First-principles data

| Crystal | Space group | Case | Method | Remark | Net spin moment of the cell [μB] | Largest spin moment on one atom [μB] |
|---|---|---|---|---|---|---|
| Bi4Si3O12 | #220 | Be dopant on a Si site (Be_Si), 1 out of 6 | Hartree-Fock | - | 2 | 0.295 |
| WMoSe3Te | P-3m1 | Bi substituting for Te, 1 in 8 | r²SCAN+D3(BJ) | doubtful: the moment doesn't fit the electron count, so bands are partly filled on this k-mesh | 0.874 | 0.100 |